DFT results

Compound  Case  Functional  Born effective charge Z* of Hf (average) [e]  Born effective charge Z* of Zr (average) [e]  Born effective charge Z* of O (average) [e]  Born effective charge Z* of N (average) [e]  Born effective charge Z* of F (average) [e]
polar orthorhombic Pca21 phase of Hf$_{0.5}$Zr$_{0.5}$O$_{2}$ codoped with nitrogen on 3.12% and fluorine on 3.12% of the anion sites  fully relaxed, single Hf$_{16}$Zr$_{16}$O$_{60}$N$_{2}$F$_{2}$ SQS  r2SCAN+rVV10  5.23  5.28  -2.64  -3.20  -1.59